[HSE06 on r2SCAN geometries] amorphous In-Zn oxide (In:Zn = 2:1), H atom (neighbours In at 1.82 Å (which has 4 O), In at 1.89 Å (3 O); nearest O at 2.65 and 2.82 Å) at an O vacancy holding two H (charge 0; as two H on metals; the missing O was bonded to 4 In; nearest metals In at 1.7 Å, In at 2.4 Å, In at 2.4 Å, In at 2.8 Å and Zn at 3.7 Å) (remark: such values missed their lab check, which had only other elements; a learned potential made the glass; includes a lasting rearrangement of the glass): quadrupole coupling C_Q of ²H = 0.061 MHz, field-gradient asymmetry η = 0.30
[HSE06] Ga_Si near the Si3N4/Al0.25Ga0.75N polar-face interfaces, 1.9 Å into amorphous Si3N4 from interface 1 (metal-polar Al0.25Ga0.75N(0001)/Si3N4), site bonded to 4 N (remark: one site in one model; includes a wider rearrangement of the stack; involves a charge at which the stack's own anions bond to each other; the defect moves or rebonds away from this site; this method missed its lab check): transition level above valence band of Al0.25Ga0.75N (+1/-1) = 1.62 eV, transition level below conduction band of Al0.25Ga0.75N (+1/-1) = 2.10 eV, transition level above valence band of amorphous Si3N4 (+1/-1) = 0.97 eV, transition level below conduction band of amorphous Si3N4 (+1/-1) = 3.48 eV
[PBEsol on HSE06 geometries] tetragonal rutile SnO2, Mo replacing Sn (Mo_Sn), charge +1, spin 1/2, about D2h symmetry, nucleus: Mo with 6 O at 1.94 to 1.99 Å, part of the defect and with the most spin (remark: transition-metal guests' couplings missed their lab check; the orbital term is left out, and may be large): isotropic ⁹⁵Mo hyperfine coupling a = 11.6 MHz, axial ⁹⁵Mo hyperfine coupling b (A∥ = a + 2b) = 28.6 MHz
[HSE06] oxygen vacancy near the a-HfO2/a-Al2O3 interface, distance to interface 1 = 0.1 Å, in a-Al2O3, nearest neighbors 1 × Al, 2 × Hf (remark: one site in one model): net spin moment (charge state 0) = 0.00 μB, shortest distance across the vacancy, Hf-Hf (charge state 0) = 3.10 Å
[r2SCAN] amorphous In-Zn oxide (In:Zn = 5:1), O atom (bonded to 3 In and 1 Zn; 3.60 Å from the defect) at interstitial H (charge -1; as a hydroxyl; nearest metals Zn at 2.2 Å, In at 2.4 Å, In at 2.5 Å, In at 2.7 Å and In at 3.1 Å) (remark: not checked against measurements; a learned potential made the glass; the structure isn't a minimum in HSE06; it may ionize in a larger cell; metals trap two of the electrons, and in HSE06 such forms are almost never as stable as charge +1; includes a lasting rearrangement of the glass; without the cell's charged background, about 0.2 eV higher per unit of positive charge; with the core hole its sign may differ): initial-state O 1s binding-energy shift (relative to its element's mean in the defect-free film) = 0.26 eV, initial-state O 1s binding-energy shift (relative to the same atom without the defect) = -0.04 eV
[HSE06] wurtzite GaN, Li–Li defect pair (Li_Ga–Li_i), charge +1, spin 1, about Cs symmetry, nucleus: Ga with 4 N at 1.92 to 1.94 Å, 1.94 Å from the atom with the most spin, mean of 2 alike: quadrupole coupling eQVzz/h of ⁶⁹Ga = 14.3 MHz, field-gradient asymmetry η = 0.42, net spin on the atom (in its Voronoi cell) = -0.007 electrons, net s spin on the atom (in its PAW sphere) = -0.006 electrons, net p spin on the atom (in its PAW sphere) = -0.012 electrons, net d spin on the atom (in its PAW sphere) = 0.009 electrons
[r2SCAN+rVV10 on rescaled r2SCAN geometries] PtAl2 (space group Fm-3m), oxygen trapped by the aluminum vacancy (remark: not checked against measurements; the lowest interstitial has a host atom off its site, which may take a high barrier to reach; in the undisturbed crystal it would dissolve less, bind to vacancies more strongly and perhaps move faster): log10 of the vacancies per host atom needed to trap half of the O (100 °C) = -4.4, log10 of the vacancies per host atom needed to trap half of the O (400 °C) = -2.3, log10 of the vacancies per host atom needed to trap half of the O (800 °C) = -1.3
[r2SCAN] amorphous In-Zn oxide (In:Zn = 1:1), O atom (bonded to 1 In and 3 Zn; 3.20 Å from the defect) at an O vacancy holding one H (charge +1; as H on metal; the missing O was bonded to 1 In and 2 Zn; nearest metals Zn at 1.8 Å, In at 2.1 Å, Zn at 2.4 Å, Zn at 3.4 Å and Zn at 3.5 Å) (remark: not checked against measurements; a learned potential made the glass; the structure isn't a minimum in HSE06; without the cell's charged background, about 0.2 eV higher per unit of positive charge; with the core hole its sign may differ): initial-state O 1s binding-energy shift (relative to its element's mean in the defect-free film) = 0.05 eV, initial-state O 1s binding-energy shift (relative to the same atom without the defect) = 0.04 eV
[rev-vdW-DF2] P out-diffusion at Al-terminated Al3Ti(110), 1.4 P/nm², most stable site at 2.15–5 Å depth → most stable site at depth ≤ 2.15 Å (remark: not checked against measurements; metastable, as a structure with a displaced host atom lies over 1 eV lower; the saddle leads to a state with a displaced host atom; not the effective barrier, as the route passes a lower minimum that would trap the atom): energy of the saddle point relative to the starting site (without zero-point energy) = 0.31 eV
[HSE06] wurtzite ZnO (space group P63mc), S migration by the interstitial mechanism, path: the lowest for long-range travel, charge 0 (remark: a rival form or path lies close; not checked against measurements): lowest principal value of the saddle's elastic dipole less the ground state's orientation average (positive if it expands the crystal) = -3.5 eV, middle principal value of the saddle's elastic dipole less the ground state's orientation average (positive if it expands the crystal) = -2.7 eV, highest principal value of the saddle's elastic dipole less the ground state's orientation average (positive if it expands the crystal) = 5.6 eV
[PBEsol] zinc blende AlN with B on 8.33% of the cation sites and Gd on 8.33% of the cation sites, stress-free, one quasi-random Al40B4Gd4N48 cell (remark: not checked against measurements): lattice constant a = 4.391 Å
[HISS] quartz (SiO2) (space group P3_221), Hf–F defect pair (Hf_Si–F_i), spin magnetic moments of 1 and 0 μB in charge states 0 and -1, respectively, metastable in charge state -1 (remark: such values missed their lab check): vertical emission energy if radiative (electron capture at charge 0) = 4.34 eV, vertical photoionization energy (electron release from charge -1) = 8.15 eV, vertical emission energy if radiative (hole capture at charge -1) = 0.82 eV, vertical photoionization energy (hole release from charge 0) = 4.64 eV
[DD-PBE0 on HSE06 geometries] anatase TiO2, N–N defect pair (N_O–N_O), charge +1, spin 1/2, about Cs symmetry, nucleus: O with 3 Ti at 1.84 to 1.95 Å, 2.63 Å from the atom with the most spin (remark: this charge is never the stable one): isotropic ¹⁷O hyperfine coupling a = -0.31 MHz, axial ¹⁷O hyperfine coupling b (A∥ = a + 2b) = -1.34 MHz, quadrupole coupling eQVzz/h of ¹⁷O = -0.96 MHz, net spin on the atom (in its Voronoi cell) = 0.008 electrons
[LC-ωPBE-D3(BJ)/SMD//B3LYP-D4] In–As bond cleavage in In(OH)2(H2O)-AsH2 (a cluster model of InAs) by OH⁻ in aqueous solution, 6 additional explicit water molecules, 1 M etchant, hydrolysis (remark: this method missed its lab check; the change with temperature is unreliable; the metal has fewer neighbors than in many solids, so may react far more easily than its film; the metal may hold too few waters; ωB97M-V's barriers on metals are below measured ones): log10 of the Eyring rate per bond in s⁻¹ (80 °C, 1 mol/L of etchant) = -2.0
[r2SCAN+rVV10] Zr2Al2O7 in the amorphous state, reaction Zr-O + H2 → Zr-H + H-O of one molecule with one Zr-O bond, for a single typical 2.16 Å bond, target Zr 6-fold coordinated by O, leaving O attached to 1 Al and 2 Zr at 117° and 125° to the bond (remark: a learned potential made the glass): zero-point correction to the energy of the molecule beside the bond before it reacts (relative to the free gas and the empty glass) = 0.20 eV
[RPBE//r2SCAN+rVV10] HfF4 surface with (100) orientation, reaction Hf(OiPr)4* → Hf vacancy + Hf(OiPr)4(g) at a top Hf atom (originally bonded to 6 F), in-plane supercell area: 1.52 nm2 (remark: not checked against measurements; a state may be metastable): desorption energy of the etch product = 0.48 eV